DFT results

At the r²SCAN level, monoclinic Ta5VC6(100) (space group C2/m, no. 12) (d_slab = 19.8 Å) shows a D(E) averaged from about 0.2 eV below to about 0.2 eV above E_F of 0.293 states/eV per atom. According to PBE, the (001) surface of RuCu2 (space group I4/mmm) (17.5 Å film) has a D(E) averaged from about 0.2 eV below to about 0.2 eV above E_F of 0.932 states/eV per atom. At the PBE level, monoclinic Ti2Nb5(110) (space group C2/m, no. 12) (d_slab = 4.5 Å) shows a D(E) averaged from about 0.2 eV below to about 0.2 eV above E_F of 1.512 states/eV per atom. At the vdW-DF-cx level, hexagonal ordered Zr0.5Ti0.5N(11-20) (space group P-6m2, no. 187) (d_slab = 7.6 Å) shows a D(E) averaged from about 0.2 eV below to about 0.2 eV above E_F of 0.549 states/eV per atom. At the MS2 level, tetragonal RuIrGaAl(110) (space group P4mm, no. 99) (d_slab = 4.2 Å) shows a D(E) averaged from about 0.2 eV below to about 0.2 eV above E_F of 1.023 states/eV per atom. According to optB86b-vdW, a (100) thin film of vanadium dioxide (about 9 Å thick, with selenium in place of the outermost oxygen) has a D(E) averaged from about 0.2 eV below to about 0.2 eV above E_F of 0.464 states/eV per atom, a spin polarisation near the Fermi level of 72.82 % and a largest local magnetic moment (spin contribution) of 1.439 μ_B. According to PBEsol, a (001) film of Au3Ag2 (about 7 Å thick ({110} on the underlying cubic axes), with Zn for the outermost Ag) has a D(E) averaged from about 0.2 eV below to about 0.2 eV above E_F of 0.428 states/eV per atom. According to PBE, the (11-20) surface of TiHfCN (space group R3m) (9.5 Å film) has a D(E) averaged from about 0.2 eV below to about 0.2 eV above E_F of 0.411 states/eV per atom.